- ZnInGaO4 (space group R3m), Ge on In's site: DD-RSH-CAM Ge–O nearest-neighbour bond length for charge +1 1.94 Å, off-center displacement of Ge (charge state +1) 0.01 Å
- ferroelectric lithium tantalate, Ge atom occupying a Ta lattice site: DFT-HSE06 (remark: this charge state isn't settled) Ge–O nearest-neighbour bond length for charge +3 1.72 Å, off-center displacement of Ge (charge state +3) 0.69 Å, Ge–O nearest-neighbour bond length for charge -1 1.87 Å, off-center displacement of Ge (charge state -1) 0.02 Å, Ge–O nearest-neighbour bond length for charge -3 2.09 Å, off-center displacement of Ge (charge state -3) 0.08 Å
- rhombohedral barium titanium oxide (space group R3m, no. 160), Ge atom occupying a Ti lattice site: DD-RSH-CAM (remark: this charge state isn't settled) Ge–O nearest-neighbour bond length for charge -2 1.93 Å, off-center displacement of Ge (charge state -2) 0.24 Å
- ZrSiO4 (zirconium orthosilicate) (space group I41/amd, no. 141), Ge atom occupying a Si lattice site: DFT-r2SCAN (remark: this charge state isn't settled) Ge–O nearest-neighbour bond length for charge +1 1.72 Å, off-center displacement of Ge (charge state +1) 0.13 Å, Ge–O nearest-neighbour bond length for charge -2 1.92 Å, off-center displacement of Ge (charge state -2) 0.50 Å
- Zn2SnO4 (zinc orthostannate) (space group P4122, no. 91), Ge atom occupying a Sn lattice site: DD-RSH-CAM (remark: this charge state isn't settled) Ge–O nearest-neighbour bond length for charge +2 1.82 Å, off-center displacement of Ge (charge state +2) 0.29 Å, Ge–O nearest-neighbour bond length for charge 0 1.87 Å, off-center displacement of Ge (charge state 0) 0.01 Å
- C-type yttrium(III) oxide, Ge atom occupying an Y lattice site, Wyckoff 8a site, 6-fold coordinated by O, mean neighbour distance 2.28 Å: DFT-r2SCAN Ge–O nearest-neighbour bond length for charge +1 1.99 Å, off-center displacement of Ge (charge state +1) 0.00 Å
- HfZrO4 (HZO) (space group P21, no. 4), Ge atom occupying a Hf lattice site, ordered phase of the alloy: DFT-HSE06 Ge–O nearest-neighbour bond length for charge +2 1.82 Å, off-center displacement of Ge (charge state +2) 0.38 Å, Ge–O nearest-neighbour bond length for charge 0 1.86 Å, off-center displacement of Ge (charge state 0) 0.25 Å, Ge–O nearest-neighbour bond length for charge -2 1.95 Å, off-center displacement of Ge (charge state -2) 0.28 Å
- hexagonal lanthanum(III) oxide (space group P-3m1, no. 164), Ge atom occupying a La lattice site: DFT-r2SCAN Ge–O nearest-neighbour bond length for charge +1 1.77 Å, off-center displacement of Ge (charge state +1) 0.76 Å, Ge–O nearest-neighbour bond length for charge -1 1.97 Å, off-center displacement of Ge (charge state -1) 0.11 Å
- Pb2ZrTiO6 (PZT 50/50) (space group R3m, no. 160), Ge atom occupying a Ti lattice site: DFT-r2SCAN (remark: this charge state isn't settled) Ge–O nearest-neighbour bond length for charge -2 2.06 Å, off-center displacement of Ge (charge state -2) 0.09 Å
- Dy2O3 (space group Ia-3), Ge on Dy's site, on the 8a site with 6 O neighbours at a mean 2.28 Å: DFT-r2SCAN Ge–O nearest-neighbour bond length for charge +1 1.99 Å, off-center displacement of Ge (charge state +1) 0.00 Å
- periclase (magnesia), Ge atom occupying a Mg lattice site: DFT-r2SCAN Ge–O nearest-neighbour bond length for charge +2 1.94 Å, off-center displacement of Ge (charge state +2) 0.00 Å
- Si2ON2 (space group Cmc21), Ge on Si's site: DFT-HSE06 (remark: this charge state isn't settled) Ge–O nearest-neighbour bond length for charge 0 1.74 Å, off-center displacement of Ge (charge state 0) 0.03 Å, Ge–N nearest-neighbour bond length for charge -2 1.91 Å, off-center displacement of Ge (charge state -2) 0.44 Å
- tausonite (strontium titanium oxide), Ge atom occupying a Sr lattice site: DD-RSH-CAM Ge–O nearest-neighbour bond length for charge +2 1.81 Å, off-center displacement of Ge (charge state +2) 1.21 Å, Ge–O nearest-neighbour bond length for charge 0 1.98 Å, off-center displacement of Ge (charge state 0) 0.79 Å
- ZrO2 (zirconium oxide) (space group Pca21, no. 29), Ge atom occupying a Zr lattice site: DD-RSH-CAM Ge–O nearest-neighbour bond length for charge +2 1.81 Å, off-center displacement of Ge (charge state +2) 0.36 Å, Ge–O nearest-neighbour bond length for charge 0 1.84 Å, off-center displacement of Ge (charge state 0) 0.24 Å, Ge–O nearest-neighbour bond length for charge -2 1.93 Å, off-center displacement of Ge (charge state -2) 0.33 Å
- zircon-type hafnium orthosilicate, Ge atom occupying a Si lattice site: DFT-r2SCAN Ge–O nearest-neighbour bond length for charge -2 1.93 Å, off-center displacement of Ge (charge state -2) 0.50 Å